DFT results

* Zr2AuAl2 (P4/mbm), (100) surface, 13.1 Å film: HISS+SOC D(E) averaged from about 0.2 eV below to about 0.2 eV above E_F 0.313 states/eV per atom
* Ba₂O (P4/nmm), (100)-oriented surface, 10.1-Å-thick slab: DFT (r2SCAN) (remark: doubtful) D(E) averaged from about 0.2 eV below to about 0.2 eV above E_F 0.800 states/eV per atom
* SnAlMg₄ (P4/mmm), (101)-oriented surface, 3.9-Å-thick slab: DFT (PBEsol) E_surf 0.61 J/m²
* InNi₆Sb (P6̄m2): DFT (r2SCAN) D(E) averaged from about 0.4 eV below to about 0.4 eV above E_F 0.874 states/eV per atom